Computed values

HSE06 predicts that a (0001) slab of trigonal K$_{2}$GeF$_{6}$ (top layer K, then 3 F, from the bulk band edges) has an ionization energy of 9.53 eV.
r2SCAN+rVV10 gives a (0 0 1) slab of ordered Cd$_{0.5}$Zn$_{0.5}$Te [P$\bar{4}$m2] (top layer half a layer of Zn, then Te, from the bulk band edges) an ionization energy of 5.25 eV.
r2SCAN+rVV10 gives a (0 0 1) slab of C$_{16}$H$_{36}$Ag$_{2}$N$_{4}$O$_{5}$ [C2] (top layer H, then H, CH, CH (out of CH$_{2}$) and H, from the bulk band edges) an ionization energy of 4.55 eV.
r2SCAN+rVV10 predicts that a (0 0 1) slab of O4 P1 Sb1 [P2$_{1}$/m] (top layer Sb, then 2 O, from the bulk band edges) has an ionization energy of 6.41 eV.
HSE06 gives a (0001) slab of C18 La11 Mn3 [R$\bar{3}$] (top layer La, then La$_{9}$Mn$_{3}$C$_{18}$, from the bulk band edges) an ionization energy of 3.32 eV.
HSE06 gives a (0 1 0) slab of Ba2 N3 Ta1 [C2/c] (top layer 2 Ba, then 2 N, 2 Ba and 2 N, from the bulk band edges) an ionization energy of 2.68 eV.
r2SCAN+rVV10 gives the (010) surface of C26H36Cd2N2S6 [P-1] (ending in H over Cd, from the bulk band edges) an ionization energy of 5.47 eV.
HSE06 predicts that a (1 0 0) slab of F4 Te1 [P2$_{1}$2$_{1}$2$_{1}$] (top layer F, then F (out of TeF), F, Te (out of TeF), F and F, from the bulk band edges) has an ionization energy of 9.88 eV.
HSE06 gives a (1 0 1) slab of Gd1 La7 O12 [I2$_{1}$2$_{1}$2$_{1}$] (top layer La$_{3}$GdO$_{6}$, then O, from the bulk band edges) an ionization energy of 5.23 eV.
r2SCAN predicts that the (001) surface of Cu4In3AlSe8 [P1] (ending in Cu over Se, from the bulk band edges) has an ionization energy of 5.10 eV.
HSE06 predicts that a (10$\bar{1}$7) slab of ordered Sr$_{0.5}$Ca$_{0.5}$Te [R$\bar{3}$m] (top layer half a layer of Sr, then Te, from the bulk band edges) has an ionization energy of 4.51 eV.
r2SCAN gives a (1 1 0) slab of cubic Be$_{3}$N$_{2}$ (top layer Be$_{6}$N$_{4}$, then Be$_{2}$N, from the bulk band edges) an ionization energy of 5.36 eV.